Computed values

| Crystal | Space group | Case | Method | Remark | Result |
|---|---|---|---|---|---|
| cubic SrTiO$_{3}$ (Pm-3m) with La/(La+Sr) = 12.5% (2.1×10²¹ cm⁻³) | - | periodic array of neutral dopants, at the undoped r2SCAN lattice, no spin-orbit coupling | LAK on r2SCAN geometries | the same calculation in HSE06 missed its lab check; forms that distort the whole host were lower | Fermi energy measured from the top of the valence band 2.933 eV; optical m* for n-type carriers 0.846 m₀; bare plasma energy 1.85 eV |
| TaSi2 | P6222 | Bi on Ta's site | r2SCAN | not checked against measurements | Bi impurity formation energy, referenced to bulk Bi and bulk Ta 7.23 eV |
| α-quartz SiO$_{2}$(0001) (9.7 geminal silanols per nm²) with 6.3 OH per nm² replaced by Cl | - | one impact of a neutral 50 eV Ar atom, incident along the normal, aimed at a point 0.1 Å from the highest Si atom, on a line that passes 1.97 Å from Cl 2.7 Å above the top and 1.32 Å from H 1.7 Å above the top, slab at 0 K, depths below the host's highest atom, negative above it | r2SCAN molecular dynamics | one trajectory, not a mean | depth of the impinging particle after 493.9 fs of simulation time -4.51 Å |
| CH$_{3}$Cl* → CH$_{3}$* + Cl* on Al/Cu-terminated η2-CuAl(001) (axes b < c < a) | - | - | RPBE//rev-vdW-DF2 | not checked against measurements | ΔE$_{rxn}$ (species adsorbed separately) -2.19 eV |